First-principles data

Zr in place of Hf at the (011) twin boundary in m-HfO2, most stable site, charge 0, one solute atom per 1.13 nm² by r2SCAN -> nearest O neighbor distance of the Zr solute 2.04 Å, net atomic charge of the Zr solute (Bader) 2.70 e, Voronoi volume VV of solute Zr 9.4 Å3